First-principles data

- Si(100)-(2×1), with one Br on each dimer atom, etch step (*Si)2(*SiBr)SiBr + HBr(g) → (*Si)(*SiBr)SiBr2 + *SiH (HBr breaking the Si-Si back bond), 1.18 nm² cell: r2SCAN+rVV10 (remark: other bonds change too; the product probably lies well above its usual form) bond distance of the new Si–Br bond in the final state 2.24 Å, bond distance of the new Si–H bond in the final state 1.52 Å